Computed values

* α-cristobalite SiO₂(101) surface with a single-silanol density of 4.9 nm⁻², reaction O-SiMe2(NMe2)* + H2 → O-SiHMe2* + HNMe2 (co-reactant's ligand exchange; following O-H* + SiMe2(NMe2)2 → O-SiMe2(NMe2)* + HNMe2; the grafted Si is bonded to one O of the surface), cell cross-section 1.63 nm² parallel to the surface: rev-vdW-DF2//r2SCAN+rVV10 (remark: r2SCAN+rVV10 missed its lab check on barriers) activation barrier (from the adsorbed state) 2.09 eV, transition-state energy (relative to the separated reactants) 2.02 eV, reverse barrier (from the adsorbed products) 1.25 eV